Simulation summary

the reaction Al(N(CH3)2)3I* → Al(N(CH3)2)2I* + N(CH3)2* on Al-terminated γ-TiAl(110) by r2SCAN+rVV10//rev-vdW-DF2 (remark: the same calculation in rev-vdW-DF2 missed its lab check; the slab's lower magnetic state isn't used) → activation energy (Ea) relative to the adsorbed reactant state 0.61 eV
reaction Ru(chd)(CO)3* → Ru(cyclo[CH2CHCHCHCHCH])(CO)3* + H* on Ru(0001) precovered with 7.5 CO per nm², 1.59 nm² cell, chd: 1,3-cyclohexadiene by optB88-vdW//rev-vdW-DF2 (remark: the same calculation in rev-vdW-DF2 missed its lab check on clean surfaces' barriers; the barrier may be too high, as the path starts above the reactants' lowest state) → activation energy (Ea) relative to the adsorbed reactant state 1.53 eV, reverse Ea relative to isolated adsorbed products 1.34 eV, apparent activation energy relative to the gas-phase reactant -1.50 eV
decomposition step of surface-bound cyclic CH(O)CH2CHCHCHCH to cyclic CCH2CH(O)CHCHCH plus adsorbed H on Mo(110) by RPBE//rev-vdW-DF2 → activation energy (Ea) relative to the adsorbed reactant state 0.63 eV
breakdown of Rh(CH2CHCH2)2(CH2CHCH) already adsorbed on rhodium (211) into Rh(CH2CHCH2)2* and CH2CHCH* by RPBE//rev-vdW-DF2 (remark: the saddle is mainly another motion than the bond's breaking) → activation energy (Ea) relative to the adsorbed reactant state 0.09 eV
the reaction TaCl4* → TaCl3* + Cl* on Al-terminated Al3Ta(110) by optB88-vdW//rev-vdW-DF2 (remark: the same calculation in rev-vdW-DF2 missed its lab check; the program warned about an electronic state) → activation energy (Ea) relative to the adsorbed reactant state 0.52 eV
surface step SiI3OC(CH3)(CHC(CH3)(O))* → SiI2OC(CH3)(CHC(CH3)(O))* + I* on the Ni/Si-terminated NiSi(111) surface by rev-vdW-DF2 (remark: this method missed its lab check; a lower, chelated state may have been missed; the barrier may be too low, as DFT didn't follow the whole path) → activation energy (Ea) relative to the adsorbed reactant state 0.06 eV
reaction TiCpCl3* → TiCl3* + (Cp)* on Si-terminated C54-TiSi2(111) precovered with 8.8 Cl per nm², A = 1.36 nm² by r2SCAN+rVV10//rev-vdW-DF2 (remark: the same calculation in rev-vdW-DF2 missed its lab check on clean surfaces' barriers; the surface itself rearranges; the layer rearranges into a lower form than its reference; counts from the reactant's rearranged layer; the top may be too high, as its layer is in a higher form than the reactant's; the search may have missed a lower arrangement of the layer; may include a further rebuilding of the surface; a lower path may have been missed; only an estimate, as no saddle converged) → activation energy (Ea) relative to the adsorbed reactant state 4.10 eV
surface reaction Mo(NH2)F2(ads) → MoF2(ads) + NH2(ads) on Mo/N-terminated β-Mo2N(001) by RPBE//rev-vdW-DF2 → activation energy (Ea) relative to the adsorbed reactant state 0.90 eV
CH2CHCHCCCH2* → CH2CCCHCHCH* + H* on Al/Ir-terminated IrAl(110) by r2SCAN+rVV10//rev-vdW-DF2 (remark: the same calculation in rev-vdW-DF2 missed its lab check) → activation energy (Ea) relative to the adsorbed reactant state 0.75 eV, apparent activation energy relative to the gas-phase reactant -3.29 eV
the reaction SiH3CH3* → CH3* + SiH3* on Ni-terminated δ-Ni2Si(100) (axes b < a < c) by r2SCAN+rVV10//rev-vdW-DF2 (remark: the same calculation in rev-vdW-DF2 missed its lab check; it probably has a faster way to split; an earlier saddle may be higher) → activation energy (Ea) relative to the adsorbed reactant state 0.93 eV, apparent activation energy relative to the gas-phase reactant -1.17 eV
CH3CHCHC* → CH2CHCHC* + H* on Ni(111) by RPBE//rev-vdW-DF2 → activation energy (Ea) relative to the adsorbed reactant state 0.62 eV
the reaction Si2Cl6* → SiCl2SiCl3* + Cl* on Si-terminated Mo3Si(110) by rev-vdW-DF2 (remark: this method missed its lab check; DFT didn't follow the whole path) → activation energy (Ea) relative to the adsorbed reactant state 0.02 eV, apparent activation energy relative to the gas-phase reactant -0.63 eV